Simulation summary

Task: estimate the r2SCAN meta-GGA result for Ti on Al's site next to Zn on Al's site in wurtzite AlN [P63mc] (charge 0).
Answer: mean Bader charge on 2 Al atoms at 4.1 Å from the defect centre 2.41 e, q_Bader(N) for one atom 4.4 Å from the defect center -2.41 e and mean Bader charge on 2 Al atoms at 4.4 Å from the defect centre 2.41 e

Task: estimate the r2SCAN meta-GGA result for Si on Al's site next to interstitial H in rhombohedral LaAlO3 [R-3c] (charge 0, atom: Al with 1 H at 1.82 Å and 6 O at 1.86 to 2.34 Å, 1.8 Å from the defect).
Answer: ground-state q_Bader(Al) 2.51 e and defect-induced change in the Bader charge on aluminum -0.01 e

Task: estimate the r2SCAN meta-GGA result for V_O-Al_Si in HfSiO4 [I4_1/amd] (charge +1, atom: Al with 4 O at 1.71 to 1.99 Å, part of the defect).
Answer: ground-state q_Bader(Al) 2.46 e

Task: estimate the r2SCAN meta-GGA result for Al on La's site next to Sr on La's site in hexagonal La2O3 [P-3m1] (charge -1, atom: Al with 4 O at 1.79 to 1.81 Å, part of the defect).
Answer: ground-state q_Bader(Al) 2.45 e

Q: What does r2SCAN meta-GGA give for an added Al atom in Ta2N [P-31m] (having taken the site of one N, which it pushed off)?
A: The q_Bader(Al) is 0.72 e, the μ(Al) is 0 μB, the relaxation volume is 18.3 Å³, the shortest aluminum-tantalum distance is 2.37 Å and the shortest aluminum-nitrogen distance is 2.72 Å.

Task: estimate the r2SCAN meta-GGA result for C_i-Al_Si in 4H-SiC (4H polytype, charge -1, on the Si site with 4 C at 1.88 to 1.89 Å and the C site with 4 Si at 1.88 to 1.90 Å, atom: Al with 5 C at 1.95 to 2.12 Å, part of the defect).
Answer: ground-state q_Bader(Al) 2.31 e

Q: What does r²SCAN on r²SCAN+rVV10 geometries give for an Al atom (bonded to C and 2 Cl, and to O of the surface) of intact adsorbed AlMeCl2 on α-cristobalite SiO2(101) slab terminated by 2.4 Me3SiO and 2.4 OH groups per nm² of surface (coverage 0.61 per nm²) (remark: one of several forms of this termination)?
A: The ground-state partial charge on Al from Bader analysis is 2.36 e, the final-state Bader charge of Al, including the core-hole charge is 2.52 e and the screening electrons gained by the adsorbate with the core hole (Bader count, which overstates charge transfer) is 0.16.

Task: estimate the r2SCAN meta-GGA result for La_Hf-Al_Zr in ordered Hf0.5Zr0.5O2 [Pc] (polar orthorhombic phase, Hf and Zr in alternate (001) planes, charge -2, atom: Al with 5 O at 1.81 to 2.01 Å, part of the defect).
Answer: ground-state q_Bader(Al) 2.50 e

Task: estimate the r²SCAN on r²SCAN+rVV10 geometries result for a surface Al atom (bonded to 3 Al, and to 2 Cl and W of the adsorbate; 1.4 Å above the adsorbate-free surface's top heavy atom; one of 2 alike) beside the adsorbed product of the step WCl4* → WCl3* + Cl* (earlier: WCl5 dissociates at its bond to Cl) on bare Al(111) (coverage 0.91 per nm²) (remark: the product may have lower forms).
Answer: ground-state partial charge on Al from Bader analysis 1.50 e, final-state Bader charge of Al, including the core-hole charge 0.21 e and difference between the highest and lowest initial-state Al 2p3/2 shifts of like atoms 0.07 eV

Task: estimate the r²SCAN on r²SCAN+rVV10 geometries result for an Al atom (in AlCl2; bonded to 2 Cl, and to F and O of the surface) of reacted AlCl3 (split into AlCl2 (on F and O) and Cl (on Zn)) on fluorinated w-ZnO(10-10), 11.9 F nm⁻² (coverage 0.75 per nm²) (remark: the surface is metastable, as it has a lower form; other products may be lower).
Answer: ground-state partial charge on Al from Bader analysis 2.44 e, final-state Bader charge of Al, including the core-hole charge 2.75 e and screening electrons gained by the adsorbate with the core hole (Bader count, which overstates charge transfer) 0.29

Task: estimate the r2SCAN meta-GGA result for Al on Si's site in Pd2Si [P-62m] (the lowest of the inequivalent sites).
Answer: q_Bader(Al) 1.90 e, μ(Al) 0 μB, relaxation volume 1.9 Å³ and shortest aluminum-palladium distance 2.48 Å

Q: What does r²SCAN on r²SCAN+rVV10 geometries give for an Al atom (in C2H6Al; bonded to 2 C, and to 2 P of the surface) of the adsorbed product of the step AlMe3 → AlMe2* + Me* on bare InP (110) substrate (coverage 0.68 per nm²) (remark: the product may have lower forms)?
A: The ground-state partial charge on Al from Bader analysis is 2.20 e, the final-state Bader charge of Al, including the core-hole charge is 1.84 e and the screening electrons gained by the adsorbate with the core hole (Bader count, which overstates charge transfer) is 0.87.